1. W(NtBu)2(NMe2)2 adsorbed on bare Si0.5Ge0.5(100), with buckled dimers (p(2×2)), coverage 0.41 per nm², intact: r2SCAN+rVV10 (remark: partly dissociated, with a bond stretched by over 18%; one random arrangement of the alloy) shortest adsorbate–surface W–Ge distance 2.68 angstrom, shortest adsorbate–surface N–Si distance 1.80 angstrom, largest change in d(W–N) from the free to the adsorbed molecule 0.439 angstrom, largest change in d(C–N) from the free to the adsorbed molecule 0.068 angstrom